β-Si3N4(0001) functionalized with NH2 at 6.0/nm² and NH at 6.0/nm², band of the antisymmetric N-H stretch of weakly hydrogen-bonded NH2 bonded to Hf and Si (one mode per cell) at the reacting site before the step N-H* + N-HfCl3* → (N)2HfCl2* + HCl (earlier: HfCl4 binds at N-H and loses Cl as HCl), simulation cell of 1.5 nm² by r2SCAN+rVV10 (remark: such values missed their lab check in r2SCAN+rVV10; rough for a hydrogen-bonded group) -> anharmonic vibrational frequency in the Morse approximation 3397 cm⁻¹
hydroxylated (0001) surface of α-Al2O3 at a bridging OH coverage of 15.3 nm⁻², band of the O-H stretch of hydrogen-bonded OH bonded to two Al and Ru (one mode per cell) at the reacting site after the step Ru(dmbd)(CO)3 → Ru(dmbd)(CO)2* + CO (dmbd = 2,3-dimethylbutadiene), simulation cell of 1.4 nm² by r2SCAN+rVV10 (remark: such values missed their lab check in r2SCAN+rVV10; the product may have lower forms; rough for a hydrogen-bonded group) -> anharmonic vibrational frequency in the Morse approximation 3234 cm⁻¹
(101) surface of α-cristobalite SiO2 with 4.9 Q³ silanols/nm², band of the O-H stretch of weakly hydrogen-bonded OH bonded to Si (the higher in wavenumber of 2 such; one mode per cell) at the reacting site after the step O-SiMe3* + ZnEt2 → O-ZnEt* + SiMe3Et (earlier: SiMe3(NMe2) binds at O-H and loses NMe2 as HNMe2), simulation cell of 1.6 nm² by r2SCAN+rVV10 (remark: such values missed their lab check in r2SCAN+rVV10; the product may have lower forms; rough for a hydrogen-bonded group) -> anharmonic vibrational frequency in the Morse approximation 3545 cm⁻¹
amorphous InGaZnO4 with 6.9 OH per nm², band of the O-H stretch of hydrogen-bonded OH bonded to Ga (one mode per cell) at the reacting site after the step O-H* + O-AlMe2* → (O)2AlMe* + CH4 (earlier: AlMe3 monomer binds at O-H and loses Me as CH4), 1.2 nm² cell by r2SCAN+rVV10 (remark: such values missed their lab check in r2SCAN+rVV10; one small patch, and a learned potential made the glass; noisy force constants; the product may have lower forms; rough for a hydrogen-bonded group) -> anharmonic vibrational frequency in the Morse approximation 3469 cm⁻¹
OH-terminated amorphous HfO2 (6.7 OH nm⁻²), band of the O-H stretch of hydrogen-bonded OH bonded to two Hf (one mode per cell) at the reacting site before the step O-H* + SiMe3(NMe2) → O-SiMe3* + HNMe2, simulation cell of 1.2 nm² by r2SCAN+rVV10 (remark: such values missed their lab check in r2SCAN+rVV10; one small patch, and a learned potential made the glass; rough for a hydrogen-bonded group) -> anharmonic vibrational frequency in the Morse approximation 3313 cm⁻¹